r²SCAN run on amorphous InGaZnO4 of low density (5.53 g/cm³), O atom (bonded to 1 In, 2 Ga and 1 Zn; 3.66 Å from the defect) at an O vacancy (charge +2; the missing O was bonded to 2 In and 1 Ga; nearest metals In at 2.5 Å, Ga at 3.0 Å, In at 3.0 Å, Zn at 3.1 Å and In at 3.3 Å) (remark: not checked against measurements; a learned potential made the glass; without the cell's charged background, about 0.2 eV higher per unit of positive charge; with the core hole its sign may differ) finished: initial-state O 1s binding energy relative to the average for oxygen in the defect-free film = 0.16 eV, initial-state O 1s core-level binding energy shift relative to the same atom in the defect-free structure = -0.19 eV
ωB97M-V//r2SCAN+rVV10 run on fluorinated β-Ga2O3(010) with 11.6 F/nm², ligand transfer F* + SiCl4 → Cl* + SiFCl3, which hands Cl to a top Ga atom (originally bonded to 3 F and 2 O), 1.37 nm² cell (remark: not checked against measurements; includes a rearrangement after desorption; the ligand ends on another atom; the surface is metastable, as it has a lower form) finished: desorption energy of the gaseous reaction product = -0.03 eV
r²SCAN run on interstitial O in amorphous In-Ga-Zn oxide (In:Ga:Zn = 2:3:1), at a site where it rests at charge 0 as a peroxide ion, with O bonded to Ga at 1.97 Å, In at 2.33 Å, In at 2.58 Å, and O bonded to In at 2.29 Å, In at 2.43 Å (remark: a learned potential made the glass; not checked against measurements, and a related check on crystals missed; a single hole may be bound too weakly; one site in one model) finished: defect correlation energy U_eff = -0.34 eV
r2SCAN molecular dynamics run on bare W(110), one impact of a neutral 25 eV F atom, incident along the normal, aimed at a point 0.1 Å from the highest W atom, on a line that passes 0.10 Å from W at the top and 1.48 Å from W 2.1 Å below the top, slab at 0 K, depths below the host's highest atom, negative above it (remark: the pseudopotentials make the closest collision's repulsion too high; one trajectory, not a mean) finished: depth z of the projectile 0.5 fs into the simulation = -3.11 Å, depth z of the projectile 4.3 fs into the simulation = -2.48 Å, depth z of the projectile 8 fs into the simulation = -1.85 Å, depth z of the projectile 12.7 fs into the simulation = -1.18 Å, depth z of the projectile 13.4 fs into the simulation = -1.17 Å, depth z of the projectile 18.9 fs into the simulation = -1.76 Å
ωB97M-V//r2SCAN+rVV10 run on NO adsorbed on hydroxylated monoclinic HfO2(-111), with 2.3 terminal OH and 2.3 bridging OH per nm², coverage 0.76 per nm², intact (remark: not checked against measurements) finished: Ead (negative values indicate attraction to the surface) = -0.45 eV
LAK on r2SCAN geometries run on a-InGaZnO (In:Ga:Zn = 2:2:1), In atom (bonded to 6 O at 2.00 to 2.44 Å), defect-free, quenched sample 1 (remark: such values missed their lab check, which had only other elements; a learned potential made the glass) finished: ¹¹⁵In C_Q = 215 MHz
LAK on r2SCAN geometries run on a-InGaZnO (In:Ga:Zn = 4:1:1), O atom (bonded to 2 In and 1 Ga; 3.09 Å from the defect) at an O vacancy holding one H (charge -1; as H on metal; the missing O was bonded to 1 In and 2 Ga; nearest metals Zn at 1.7 Å, In at 1.8 Å, In at 2.3 Å, In at 2.4 Å and Ga at 3.5 Å) (remark: such values missed their lab check; a learned potential made the glass; metals trap two of the electrons, and in HSE06 such forms are almost never as stable as charge +1) finished: ¹⁷O quadrupole coupling constant (C_Q) = 3.53 MHz
LDA on r2SCAN+rVV10 geometries run on a shorted capacitor of polar (Pca21) ZrO2 (001) between N-ended WN(0001) electrodes, 8 cation planes thick, NiAs-type WN strained to fit the film, abrupt single-domain model, polarization counted from cubic fluorite (remark: the same calculation in r2SCAN+rVV10 missed its lab check; the electrode is strained by up to 6.8%; an electrode reconstructed; includes any change in the interface's bonding) finished: ΔΦB for electrons (P away from electrode − P toward electrode) = -1.51 eV
rev-vdW-DF2 run on transition-state structure for H diffusing into the Ru(0001) slab, the most weakly bound atom of an adsorbed layer of 10.5 H atoms/nm² (6 per cell), with the others left on the surface, between its most stable site on the surface and that up to 2.15 Å deep (remark: rough, as the saddle is mainly a motion of other atoms; the saddle leads to a state with another adatom moved) finished: H vib. freq. (fixed host, lower of 2 modes ⊥ to path) = 1047 1/cm, H local vibrational mode (LVM) frequency, higher of two normal to the migration path, host frozen = 1103 1/cm
ωB97X-D3(BJ) run on abstraction saddle point of the gas-phase reaction NiCl2 + CH3 → NiCl + CH3Cl, doublet path, step 1 of 2 finished: Ni–Cl distance (bond broken in the reaction) = 2.11 Å, Mayer bond order of the reaction's scissile Ni–Cl bond = 0.74, distance between the C and Cl atoms that become bonded in the reaction = 2.13 Å, bond order (Mayer) of the C–Cl bond formed on going from reactants to products = 0.54
PBEsol (partly with r2SCAN force constants) + T-matrix and Boltzmann transport run on bixbyite In2O3, Rh_In, S6-symmetric In site, neutral, 1e20 defects/cm³ (remark: the same calculation in r2SCAN missed its lab check) finished: phonon heat conductivity at a temperature of 200 K = 20.7 W/mK, phonon heat conductivity at a temperature of 400 K = 8.94 W/mK, phonon heat conductivity at a temperature of 600 K = 5.96 W/mK
RPBE at r2SCAN's lattice run on Si, Mg_Si, charge -1, C3v but nearly Td symmetry finished: ⟨d(Mg–Si)⟩ (defect Mg, 3 neighbors, 64-site cell, 1 k-point) = 2.497 Å
HSE06 on r2SCAN+rVV10 geometries run on wurtzite GaN with 50% Y on the cation sublattice, stress-free, one quasi-random Ga24Y24N48 cell, lowest unconstrained path found for polarization reversal in 48 formula units (remark: not checked against measurements) finished: polarization reversal barrier = 36.8 meV per formula unit
rev-vdW-DF2//r2SCAN+rVV10 run on fluorinated alpha-Al2O3(0001), 15.3 F/nm², reaction Al* + 3 F* + SiH4(g) → Al vacancy + AlHF2(g) + SiH3F(g) at a top Al atom (originally bonded to 3 O and 3 F), 1.37 nm² cell (remark: r2SCAN+rVV10 missed its lab check on which materials etch) finished: ΔE_overall per atom removed = 4.42 eV
HSE06 on r2SCAN geometries run on interstitial Ga atom in organosilicate glass (SiCOH) with a single methyl group per Si, charge 0, mean over cells' lowest sites (remark: not checked against measurements; the glass is a bond-switching model) finished: solution energy relative to a free gallium atom = -0.05 eV
one-shot HSE06 on r2SCAN+rVV10 orbitals and geometries run on freestanding Hf0.5Zr0.5O2 membrane with (001) faces and 4 cation layers, derived from the tetragonal P42/nmc polymorph, indexed on a 3.6 × 3.6 × 5.2 Å cell, Hf and Zr in alternate planes, in-plane lattice relaxed, with areas as cut, bare (remark: not checked against measurements; the film left that phase as it relaxed, and what it became depends on the search) finished: surface excess energy per unit area relative to the parent crystal, averaged over both sides = 0.770 J/m^2, E − E(bulk monoclinic P21/c) = 433.6 meV per cation
HSE06 on r2SCAN+rVV10 geometries run on vacancy-compensated Al-doped Pca2₁ Hf0.5Zr0.5O2, Al on 6.25% of cation sites and vacancies on 1.56% of O sites, clamped to the polar phase's (001) plane at 0% biaxial strain, in its own lowest orientation, one quasi-random Hf15Zr15Al2O63 cell (remark: not checked against measurements) finished: HOMO energy relative to the polar Pca2_1 film, anion-aligned = 0.00 eV, conduction band edge relative to that of the polar Pca21 film, with levels aligned at the anions = 0.00 eV
r²SCAN run on cubic O3Y2 (space group Ia-3, No. 206), Al_Y, in its lowest form at each charge (remark: the supercell may bias an open shell's anisotropy; unreliable, as a carrier is only weakly bound; not checked against measurements) finished: lowest diagonal component of the elastic dipole tensor in its principal axes, for charge state -1 and a Fermi level at the valence band edge (positive if it swells the crystal) = -12.2 eV, intermediate principal value of the elastic dipole tensor (positive = expansive) for charge state -1, Fermi level at the VBM = -9.1 eV, P1 in the -1 charge state for EF = Ev (elastic dipole principal values ordered P1 ≥ P2 ≥ P3, positive for dilatation of the crystal) = -6.2 eV
HSEsol run on α-quartz O2Si (space group P3221, No. 154), Be_Si, in its lowest form at each charge (remark: not checked against measurements) finished: relaxation volume for q = -2, EF at the VBM = -3.1 Å3, relaxation volume for q = -2, EF at the CBM = -36.5 Å3, ∂E^f/∂ε_biax, (001) plane, tensile ε > 0, q = -2, EF = VBM = -3 meV/%, ∂E_form/∂ε for [100] uniaxial loading with free lateral relaxation, tensile strain positive, charge -2, Fermi energy at the VBM = -1 meV/%
transition-state theory with Eckart tunneling on ωB97M-V//ωB97X-D3(BJ) run on protolytic elimination of HCl from SiHCl3 + N2H4 to form SiHCl2NHNH2 in the gas phase (remark: this method missed its lab check on rates) finished: base-10 logarithm of the high-pressure-limit probability of reaction per collision at 100 °C = -10.7, base-10 logarithm of the high-pressure-limit probability of reaction per collision at 200 °C = -9.5, base-10 logarithm of the high-pressure-limit probability of reaction per collision at 300 °C = -8.8, base-10 logarithm of the high-pressure-limit probability of reaction per collision at 400 °C = -8.2
ωB97X-D3(BJ) run on gaseous InFI⁺, singlet, cation of: fluoroiodoindium finished: q_Hirshfeld(In) = 1.02 e, q_Hirshfeld(F) = -0.24 e, q_Hirshfeld(I) = 0.22 e
r2SCAN+rVV10 run on SiMe3(NMe2) adsorbed on bare Cu2O(111), coverage 0.81 per nm², intact (remark: the surface is metastable, as it has a lower form) finished: net charge of the adsorbed species by Bader partitioning = 0.12 e, vacuum level shift ΔE_vac due to adsorption = -1.20 eV
ωB97M-V//ωB97X-D3(BJ) run on the gas-phase ion-pair formation e⁻ + PCl2(NHtBu) → PCl2⁻ + NHtBu⁺ (rearranged) + e⁻ (remark: not checked against measurements) finished: thermodynamic threshold energy at 0 K = 6.64 eV
DLPNO-CCSD(T)/CBS//B3LYP-D4 plus ωB97M-V/SMD solvation run on the aqueous cleavage of the Si-N bond of Si(NH2)2F-NHSiH3 (a cluster model of silicon nitride) by HF with H3O⁺, 3 further explicit waters, etchant at 1 mol/L, its parts already together, an alternative to the lowest path found, associative path (remark: this method missed its lab check; ωB97M-V's Si-N barriers are far below those from measured etch rates) finished: Δ‡G at 25 °C (greatest increase from the reactants or any preceding local minimum) = 30.2 kJ/mol